{"compound": "Hf3VS4Te4", "space_group": "P3m1", "method": "DFT (PBEsol)", "remark": "doubtful: it includes the strain energy of another functional's geometry", "formation energy [eV/atom]": -1.06}
{"compound": "perovskite SnCdO3", "method": "DFT (r2SCAN)", "formation energy [eV/atom]": -1.66}
{"compound": "GeRhF6", "space_group": "R-3", "method": "SevenNet-l3i5 (machine-learned potential)", "formation energy [eV/atom]": -1.94}
{"compound": "Na2H4AlO4Cl", "space_group": "P4/nmm", "method": "AM05", "remark": "doubtful: it includes the strain energy of another functional's geometry", "formation energy [eV/atom]": -1.73}
{"compound": "Rb2Sn2SbBi", "space_group": "P3m1", "method": "hybrid DFT (HSE06)", "formation energy [eV/atom]": -0.33}
{"compound": "Ag2B2S3Se", "space_group": "P1", "system": "P1 order with 42% unlike pairs", "method": "PET-OMat-S+D3(BJ) (machine-learned potential)", "formation energy [eV/atom]": -0.27}
{"compound": "ZrTi4SiN2", "space_group": "P-6m2", "method": "hybrid DFT (HSE06)", "formation energy [eV/atom]": -1.13}
{"compound": "In2Zn5Se8", "space_group": "I-4m2", "method": "hybrid DFT (HSE06)", "formation energy [eV/atom]": -0.79}
{"compound": "Sn3TeSe5", "space_group": "R3", "method": "DFT (LDA)", "remark": "doubtful: it includes the strain energy of another functional's geometry", "formation energy [eV/atom]": -0.28}
{"compound": "La4PbAsTe2", "space_group": "P2/m", "method": "DFT (LDA)", "remark": "doubtful: it includes the strain energy of another functional's geometry", "formation energy [eV/atom]": -1.39}
{"compound": "GaB2NSb2", "space_group": "P3m1", "method": "SOGGA", "formation energy [eV/atom]": 0.18}
{"compound": "Al3AuZr2", "space_group": "R-3m", "method": "DFT (r2SCAN)", "formation energy [eV/atom]": -0.69}
{"compound": "Sn3S2Se4", "space_group": "P3m1", "method": "rev-vdW-DF2", "formation energy [eV/atom]": -0.39}
{"compound": "GdZn2", "space_group": "Fd-3m", "method": "SevenNet-0 (machine-learned potential)", "remark": "not the ground state", "formation energy [eV/atom]": -0.33}
{"compound": "ordered K2Cd0.5Zn0.5Sn", "space_group": "Cm", "method": "vdW-DF-C09", "remark": "doubtful: it includes the strain energy of another functional's geometry", "formation energy [eV/atom]": -0.22}
{"compound": "ordered WSe0.5Te1.5", "space_group": "Pm", "method": "mBEEF", "remark": "doubtful: it includes the strain energy of another functional's geometry", "formation energy [eV/atom]": -0.18}
{"compound": "ordered CsCaAs0.5Sb0.5", "space_group": "P4mm", "method": "DFT (PBEsol)", "formation energy [eV/atom]": -0.85}
{"compound": "ordered TiNiGe0.25Si0.75", "space_group": "Pm", "method": "DFT (LDA)", "remark": "doubtful: it includes the strain energy of another functional's geometry", "formation energy [eV/atom]": -0.89}
{"compound": "NiV3N", "space_group": "Pm-3m", "method": "DFT (LDA)", "formation energy [eV/atom]": -0.69}
{"compound": "VScNO", "space_group": "P4/mmm", "method": "DFT (PBEsol)", "formation energy [eV/atom]": -2.03}
{"compound": "Tl2PbCaSe2I2", "space_group": "R3m", "method": "DFT (LDA)", "remark": "doubtful: it includes the strain energy of another functional's geometry", "formation energy [eV/atom]": -1.08}
{"compound": "SnAg2MgSe4", "space_group": "I-42m", "method": "DFT (PBEsol)", "formation energy [eV/atom]": -0.44}
{"compound": "Au7PtTi", "space_group": "Imm2", "method": "SG4", "remark": "doubtful: it relaxed to a cell whose proportions differ from the given one's by over 8%", "formation energy [eV/atom]": -0.14}
{"compound": "MgCa2S3", "space_group": "P-3m1", "method": "DFT (r2SCAN)", "formation energy [eV/atom]": -2.19}